| compound | symmetry | system | method | result |
|---|---|---|---|---|
| GeSi6C | Amm2 | neutral Si vacancy defect (next to 1 C), 64-atom cell | LDA | average DOS within approximately ±0.4 eV of the Fermi level 0.149 states/eV per atom |
| UPt5 | F-43m | - | WC | average DOS within approximately ±0.4 eV of the Fermi level 1.352 states/eV per atom; spin polarisation of the electronic states near the Fermi level 45.48 %; maximum local spin moment 0.716 μ_B |